Calculations on Al8Se5S3 in Cm, #8 with r2SCAN+D3(BJ) (remark: doubtful) yield a me* of 0.50 mₑ.
With PBEsol, we obtain for WMoO6 in P21, #4 (+3% uniaxial deformation along [100], cell otherwise fixed) (remark: doubtful) a me* of 0.37 mₑ.
With PBE+D3(BJ), we obtain for a two-dimensional crystal of BiSb3Te6 a me* of 0.10 mₑ.
With PBE+D3, we obtain for PbCd2Te3 in P3m1, #156 a me* of 0.20 mₑ.
Calculations on LiGaMo2O8 in P-1, #2 with r2SCAN+SOC (remark: doubtful) yield a me* of 4.72 mₑ.
Calculations on YLuAl2O6 in P-3m1, #164 ((10-10) in-plane biaxial strain of -2%) with PBEsol yield a me* of 0.39 mₑ.
Calculations on HgMg5Te6 in Cm, #8 with r2SCAN yield a me* of 0.21 mₑ.
With PBE, we obtain for InSc3O6 in Cm, #8 ((010) in-plane biaxial strain of +3.6%) a me* of 0.58 mₑ.
With r2SCAN, we obtain for SnGe4SeTe4 in Cm, #8 ((010) in-plane biaxial strain of +2%) a me* of 0.24 mₑ.
With r2SCAN, we obtain for KLaHfTiO6 in F-43m, #216 (remark: doubtful) a me* of 0.67 mₑ.
Calculations on Si3GeO8 in C2, #5 ([010]–[001] shear strain: +2.25%) with PBEsol yield a me* of 0.60 mₑ.
With LDA, we obtain for Cd7S5Se2 in I-4m2, #119 ([001]–[110] shear strain: +1.12%) a me* of 0.07 mₑ.
With PBEsol, we obtain for InGaO3 in R3c, #161 a me* of 0.18 mₑ.
Calculations on Ba2SrTi3O9 in Cm, #8 ((001) in-plane biaxial strain of +0.5%) with PBE yield a me* of 1.26 mₑ.
With PBE, we obtain for SiC in P63mc (+1.6% biaxial strain in the (0001) plane, other dimensions held) a me* of 0.41 mₑ. In the lab, unstrained SiC (phase not stated) shows an electron mass of 0.6 m_e (mean value).
With vdW-DF-cx, we obtain for TiSn3S3Se5 in P3m1 (-0.5% biaxial strain in the (0001) plane) (remark: doubtful: the gap is so narrow that the bands may be inverted) a me* of 0.77 mₑ.
Calculations on Y2Al3BN6 in P3m1, #156 (fixed Sc2Al3BN6 cell) with r2SCAN yield a me* of 0.31 mₑ.
With GLLB-SC, we obtain for PAsO4 in Pnma, #62 ((100) in-plane biaxial strain of -3%) a me* of 1.28 mₑ.
Calculations on LuScTa2O8 in P2, #3 with PBEsol yield a me* of 1.61 mₑ.
With PBEsol, we obtain for Cs2Nb2I3Br3 in Amm2 a me* of 1.47 mₑ.
Calculations on Zn4SSe2Te in Cm, #8 with TASK yield a me* of 0.18 mₑ.
With PBE, we obtain for YSc3In3N7 in I4mm, #107 (remark: doubtful: the gap is so narrow that the bands may be inverted) a me* of 0.23 mₑ.
Calculations on SbNbS4 in I-4 with PBE+D3(BJ) yield a me* of 0.99 mₑ.
With LDA, we obtain for Sn2GeSiO8 in Pmmm, #47 a me* of 0.19 mₑ.